Simulation summary

SnAuMgLa (No. 216) / r²SCAN / g(EF) 0.16 per eV per atom
ordered Sc3In0.25Al0.75 (No. 123) / r²SCAN / g(EF) 0.72 per eV per atom
Ca2Pd6B (P4/mmm) / r²SCAN / g(EF) 0.20 per eV per atom
SnCuPd14 (No. 38) / r²SCAN / g(EF) 1.15 per eV per atom
Pt3Mg3Y2La (No. 38) / r²SCAN / g(EF) 0.70 per eV per atom
Ga2ZnNi5 (No. 139) / r²SCAN / g(EF) 0.52 per eV per atom
Sn2IrLa3 (No. 62) / r²SCAN / g(EF) 0.20 per eV per atom
CaLa2Pt (Cmcm) / r²SCAN / g(EF) 0.89 per eV per atom
Ba2PtCuAl4 (Amm2) / r²SCAN / g(EF) 0.50 per eV per atom
Cu2SF (No. 74) / r²SCAN / g(EF) 0.45 per eV per atom
Al9Pd3Ca2 (No. 63) / r²SCAN / g(EF) 0.17 per eV per atom
La3Ir3Sb4 (I-43d) / r²SCAN / g(EF) 0.70 per eV per atom